DFT (r2SCAN) predicts that InHCl in I4/mmm (at 2 GPa) (remark: doubtful: two programs disagree under PBEsol; without LO-TO splitting) has a highest phonon wavenumber at q = 0 (without LO–TO splitting) of 4336 1/cm.
DFT-PBEsol predicts that BaSrZn3O5 in Amm2 (remark: without LO-TO splitting) has a highest phonon wavenumber at q = 0 (without LO–TO splitting) of 605 1/cm.
HSE12 predicts that TiAl in Fd-3m (remark: doubtful; without LO-TO splitting) has a highest phonon wavenumber at q = 0 (without LO–TO splitting) of 294 1/cm.
HISS gives Pt2Si in I4/mmm (+5.4% shear deformation between [110] and [001]) (remark: without LO-TO splitting) a highest phonon wavenumber at q = 0 (without LO–TO splitting) of 368 1/cm.
hybrid DFT (HSE06) gives Mg4RhAg in P4/mmm (remark: without LO-TO splitting) a highest phonon wavenumber at q = 0 (without LO–TO splitting) of 338 1/cm.
PET-OMat-S (machine-learned potential) gives HfPdGe in F-43m (using the TiPdGe cell parameters) (remark: without LO-TO splitting) a highest phonon wavenumber at q = 0 (without LO–TO splitting) of 230 1/cm.
DFT-PBEsol predicts that Co2AlSi2 in P-3m1 (+2% biaxial strain in the (0001) plane) (remark: without LO-TO splitting) has a highest phonon wavenumber at q = 0 (without LO–TO splitting) of 445 1/cm.
DFT-PBEsol predicts that PbSi6C2Ge5 in R3m (remark: without LO-TO splitting) has a highest phonon wavenumber at q = 0 (without LO–TO splitting) of 750 1/cm.
rVV10 gives TiPt2S3Se3 in Cm (remark: without LO-TO splitting) a highest phonon wavenumber at q = 0 (without LO–TO splitting) of 376 1/cm.
DFT (r2SCAN) predicts that CsPOBrCl3 in P1 (remark: without LO-TO splitting) has a highest phonon wavenumber at q = 0 (without LO–TO splitting) of 1215 1/cm.
PET-OMat-S (machine-learned potential) predicts that ZnMoN2 in P63mc (remark: without LO-TO splitting) has a highest phonon wavenumber at q = 0 (without LO–TO splitting) of 806 1/cm.
hybrid DFT (HSE06) predicts that WAlO4 in C2/m (+1.5% shear strain between [100] and [010]) (remark: without LO-TO splitting) has a highest phonon wavenumber at q = 0 (without LO–TO splitting) of 909 1/cm.
DFT (r2SCAN) gives Hf2TiRu3Fe3Pb3 in Imm2 (remark: without LO-TO splitting) a highest phonon wavenumber at q = 0 (without LO–TO splitting) of 236 1/cm.
hybrid DFT (HSE06) predicts that LaPt4Al3 in R-3m (biaxially strained by +0.75% in the (11-20) plane) (remark: without LO-TO splitting) has a highest phonon wavenumber at q = 0 (without LO–TO splitting) of 354 1/cm.
DFT-PBEsol predicts that Sr2CdBi2 in Cmc21 (using the Sr2CdSb2 cell parameters) (remark: without LO-TO splitting) has a highest phonon wavenumber at q = 0 (without LO–TO splitting) of 152 1/cm.
DFT (r2SCAN) predicts that Ga2AlAs2Sb5 in R3m (remark: without LO-TO splitting) has a highest phonon wavenumber at q = 0 (without LO–TO splitting) of 299 1/cm.